Q: What does DFT (r2SCAN) give for L12 Ga<sub>3</sub>Sc?
A: The magnetic moment is 0.00 μB per atom.

Task: estimate the DFT (r2SCAN) result for cubic dititanium carbide.
Answer: magnetic moment 0.00 μB per atom

Task: estimate the DFT (r2SCAN) result for ZnRh<sub>2</sub>Si (space group Fm-3m, cubic).
Answer: magnetic moment 0.00 μB per atom

Q: What does DFT (r2SCAN) give for tetragonal RuTa?
A: The magnetic moment is 0.00 μB per atom.

Task: estimate the DFT (r2SCAN) result for rock-salt thorium monocarbide (space group Fm-3m, cubic).
Answer: magnetic moment 0.00 μB per atom

Task: estimate the DFT (r2SCAN) result for Sr<sub>4</sub>OS<sub>3</sub> (space group Pmn2<sub>1</sub>, orthorhombic).
Answer: magnetic moment 0.00 μB per atom

Q: What does DFT (r2SCAN) give for chalcopyrite MgSnAs2 (space group I-42d)?
A: The magnetic moment is 0.00 μB per atom.

Task: estimate the DFT (r2SCAN) result for SnV<sub>3</sub> (space group Cmcm, orthorhombic).
Answer: magnetic moment 0.14 μB per atom